r2SCAN+rVV10 run on ZnCN2(110) (I-42d)/BaTiO3(110) (P4mm) interface finished: work of separation = 0.919 J m-2, shortest distance across the interface = 1.98 angstrom, interface dipole = 1.56 eV
a dielectric-dependent hybrid with spin–orbit coupling run on interface of β-Ga2O3 with β-(Al0.75In0.25)2O3, strained to β-Ga2O3 (001) (remark: this method failed a lab check: barrier for holes) finished: valence-band offset (β-Ga2O3 minus β-(Al0.75In0.25)2O3) = 0.254 eV
r2SCAN+rVV10 run on Co2MnSi(111) (Fm-3m)/GaGeTe(0001) (R-3m) interface finished: shortest distance across the interface = 2.60 angstrom, interface dipole = 0.0895 eV
r2SCAN+rVV10 with HSE06 band edges run on HfSe3(001) (P21/m)/MgS(100) (Fm-3m) finished: valence-band offset (HfSe3 minus MgS) = -0.0662 eV, conduction-band offset (HfSe3 minus MgS) = -3.07 eV
r2SCAN+rVV10 with HSE06 band edges run on Bi12GeO20(110) (I23)/Lu2O3(110) (Ia-3) finished: valence-band offset (Bi12GeO20 minus Lu2O3) = 0.585 eV, conduction-band offset (Bi12GeO20 minus Lu2O3) = -1.76 eV
r2SCAN+rVV10 with HSE06 band edges run on V2GaC(0001) (P63/mmc) deposited on La2SiO5(100) (P21/c) (remark: this method failed a lab check: a barrier's change between two metals on one substrate) finished: n-type barrier height = 1.32 eV, p-type barrier height = 4.93 eV
r2SCAN meta-GGA run on CoTa deposited on a-HfO2 (remark: a learned potential made the glass; this method failed a lab check: effective work function on HfO₂) finished: effective gate work function φ_m,eff = 3.90 eV
r2SCAN+rVV10 with HSE06 band edges run on PbSe(100) (Fm-3m)/AlN(10-10) (P63mc) finished: valence-band offset (PbSe minus AlN) = 2.16 eV, conduction-band offset (PbSe minus AlN) = -3.17 eV
HSE06 with spin–orbit coupling run on In0.1875Al0.125Ga0.6875As/In0.125Ga0.875As0.8125Sb0.1875 on GaAs(001) finished: conduction-band offset (In0.125Ga0.875As0.8125Sb0.1875 minus In0.1875Al0.125Ga0.6875As) = -0.0285 eV, valence-band offset (In0.1875Al0.125Ga0.6875As minus In0.125Ga0.875As0.8125Sb0.1875) = -0.323 eV, computed E_g(In0.1875Al0.125Ga0.6875As) = 1.23 eV, computed E_g(In0.125Ga0.875As0.8125Sb0.1875) = 0.878 eV
r2SCAN+rVV10 with HSE06 band edges run on ZrSe2(0001) (P-3m1)/MoS2(0001) (P63/mmc) finished: valence-band offset (ZrSe2 minus MoS2) = 0.0100 eV, conduction-band offset (ZrSe2 minus MoS2) = -0.591 eV
r2SCAN+rVV10 run on CuSe2(010) (Pnnm)/Ba2ZnAs2(110) (Ibam) interface (remark: this method failed a lab check: work of separation) finished: work of separation = 0.874 J m-2
HSE06 with spin–orbit coupling run on interface of CdMgS (25% Cd) with ZnSeTe (12.5% Te), strained to GaAs (110) finished: conduction-band offset (ZnSe0.875Te0.125 minus Cd0.25Mg0.75S) = -0.111 eV, valence-band offset (Cd0.25Mg0.75S minus ZnSe0.875Te0.125) = -1.52 eV, computed E_g(Cd0.25Mg0.75S) = 3.71 eV, computed E_g(ZnSe0.875Te0.125) = 2.08 eV
r2SCAN meta-GGA run on Ge(110)/PdCoO2 interface finished: interface energy = -1.53 J m-2
r2SCAN+rVV10 run on bilayer with MoSe2 on top of WSTe finished: binding energy per unit area = 18.1 meV/Å², vertical distance between the layers = 3.74 angstrom, interface dipole = 0.125 eV
r2SCAN+rVV10 run on NiMnSb(100) (F-43m)/VN(100) (Fm-3m) interface finished: shortest distance across the interface = 1.82 angstrom, contact potential difference = 0.0235 eV
r2SCAN+rVV10 run on I4/m Nb5Te4(100) on Fm-3m Cu(110), fit 3 finished: work of separation = 0.770 J m-2, shortest distance across the interface = 2.68 angstrom, contact potential difference = -0.474 eV